DFT results

1. BaAsSe₂F in P-1, triclinic: r2SCAN+rVV10 stiffness matrix element C45 -1.9 GPa, stiffness matrix element C46 2.0 GPa, stiffness matrix element C56 -0.9 GPa